According to ωB97X-D3(BJ), the SiHCl3···HN(CH3)2 precursor complex on the gas-phase protolysis pathway to SiCl3N(CH3)2 + H2 (2S+1 = 1) has a Si-H distance (bond that the reaction breaks) of 1.47 Å, a Si-H Mayer bond order (bond that the reaction breaks) of 0.92, a H-N distance (bond that the reaction breaks) of 1.02 Å, a H-N Mayer bond order (bond that the reaction breaks) of 0.94, a Si-N distance (bond that the reaction forms) of 2.17 Å and a Si-N Mayer bond order (bond that the reaction forms) of 0.49.

At the HSE06 on r²SCAN geometries level, an O atom (bonded to 1 In and 2 Ga; 2.92 Å from the defect) at interstitial H (charge -1; as H on metal; nearest metals Ga at 1.5 Å, In at 3.0 Å, Ga at 3.2 Å, Ga at 3.4 Å and Ga at 3.5 Å) in low-density amorphous structure of InGaZnO4 at 4.75 grams per cubic centimetre (remark: such values missed their lab check; a learned potential made the glass; usually not the lowest form at this charge) shows a quadrupole coupling C_Q of ¹⁷O of 6.70 MHz.